Calculated properties

| Compound | Symmetry | Case | Method | Remark | Result |
|---|---|---|---|---|---|
| rhombohedral ordered Sc0.5Ga0.25Al0.25N | No. 160 | at 6 GPa | PBE | - | volumetric change -2.674 % |
| tetragonal TiSiO4 | No. 82 | - | PBE+U | - | C13 3.78 GPa; C33 43.10 GPa; C44 7.36 GPa; Voigt-Reuss-Hill Poisson ratio ν_VRH 0.003; longitudinal sound velocity vl (polycrystalline) 3.517 km/s; polycrystalline transverse sound velocity 2.483 km/s |
| tetragonal ordered Sn0.5Si0.5C | No. 115 | - | PBE | without LO-TO splitting | highest-frequency Γ mode without LO–TO splitting 680 cm^-1 |
| AlInGa4P4As2 | Cm | +1% biaxial strain in the (100) plane | GFN1-xTB (tight binding) | - | volume 23.2 A^3/atom |
| rhombohedral ordered AgTa0.5Nb0.5O3 | No. 148 | -1% uniaxial strain along [0001] | PET-MAD-S 1.6 (machine-learned potential) | - | volume 12.0 A^3/atom |
| tetragonal Mg2Sb | No. 139 | - | PBEsol | without LO-TO splitting | highest-frequency Γ mode without LO–TO splitting 261 cm^-1 |
| cubic KCuH3 | No. 221 | - | PET-OMat-S (machine-learned potential) | without LO-TO splitting | highest-frequency Γ mode without LO–TO splitting 977 cm^-1 |
| tetragonal ordered Cd0.5Hg0.5I2 | No. 115 | -1.5% biaxial strain in the (001) plane | PBE+D3 | - | volume 41.5 A^3/atom |
| orthorhombic Sn2ScTaO6 | No. 38 | - | PBE | - | formation enthalpy -2.34 eV atom⁻¹ |
| tetragonal ordered NaMg0.5Zn0.5As | No. 115 | - | PET-MAD-S 1.6 (machine-learned potential) | - | volume 21.2 A^3/atom |
| AsGaAl2N4 | Pm | - | HSE06@PBE | - | calculated bandgap energy 0.97 eV |
| monoclinic Sc2GeSiO7 | No. 8 | - | HSE06 | - | calculated minimum direct band gap 6.530 eV |
| trigonal Na3Cl2I | No. 164 | +1.6% biaxial strain in the (0001) plane | PBE | - | unit-cell edge length a 4.294 angstrom; length of lattice vector c 10.21 angstrom; theoretical density 2.716 g cm⁻³; average nearest-neighbor distance ⟨dNN⟩ 2.970 angstrom; d_min(Na–first shell) 2.927 angstrom; longest Na bond length in the first coordination shell 3.179 angstrom |
| EuCa9Mg5As10 | Cm | - | PBE+U | - | max. atomic spin moment ms 6.740 μ_B |
| rhombohedral SrHfO3 | No. 160 | at 5 GPa | SevenNet-l3i5 (machine-learned potential) | doubtful; without LO-TO splitting | highest-frequency Γ mode without LO–TO splitting 599 cm^-1 |
| Fe2TiO5 | Cmc21 | +1.5% uniaxial strain along [100] | PBE | - | direction-averaged hole mass mh (harmonic mean) 1.501 m_0; max. atomic spin moment ms 3.870 μ_B; strain energy Es 1.146 meV atom⁻¹; axial stress under uniaxial loading (tensile positive) 2.176 GPa |